- Nb2Ta3NiN6 (space group P-6m2): r²SCAN volume 11.1 Å³/atom
- Cu2Hf2O5 (space group P-1): r²SCAN density 7.80 g/cm³, energy above competing phases 56 meV/atom, cohesive energy 6.51 eV/atom
- ReTa2C2 (space group I4/mmm): GGA-PBEsol bulk modulus 327 GPa
- AlCuS2 (space group P-42m): r²SCAN magnetic moment 0.00 μB/atom
- Ti15LaO24 (space group R-3), gap: own, wavelength: 589, thickness: 500: r2SCAN+U with independent particles and r2SCAN+U's gap spread of the onset of absorption between polarisations 0.07 eV, absorption coefficient at 589 nm 14.80 per μm, limiting solar efficiency of a film 500 nm thick 27.8 %, electronic permittivity by independent particles 6.14
- V3SrNSe4 (space group C2/m): r²SCAN density 5.15 g/cm³, energy above competing phases 89 meV/atom, cohesive energy 4.71 eV/atom
- LiV2O4 (space group Fd-3m): GGA-PBEsol bulk modulus 151 GPa
- Co4Mn3Ta (space group I4/mmm): revTPSS volume 11.4 Å³/atom
- ordered Hf0.5Ti0.5Mn2 (space group R3m), (01-12) slab: r²SCAN surface energy 2.27 J/m2
- Rb3CdO5N (space group C2/c): HSE computed least direct gap 2.59 eV, computed band gap with spin-orbit coupling 2.57 eV
- MoNbBaKO6 (space group P-43m): r²SCAN formation energy -2.72 eV/atom
- WSnSe5 (space group P1): r2SCAN+rVV10 magnetic moment 0.00 μB/atom